First-principles data

Q: What does r2SCAN+rVV10 give for interstitial F at the coincidence interface of B20 CoSi(001) with two sheets of graphene (one solute atom per 0.77 nm², matched at 4:15 surface cells, rotated by 15°, graphene strained by 0.8% and -3%) (remark: not checked against measurements; an idealized interface, with no sites tried inside the graphene; r2SCAN probably overstates its magnetism; may not be fully relaxed; the host has moments that may be an artifact; the interface was relaxed in a higher electronic state)?
A: The lowest segregation energy relative to an interstitial site in bulk CoSi (negative = favored) is -5.83 eV.